Calculated properties

| Formula | Space group | Method | Electron-phonon resistivity at 300 K [μΩ-cm] |
|---|---|---|---|
| NaCa$_3$Cd$_4$ | No. 123 | DFT (PBEsol) | 22 |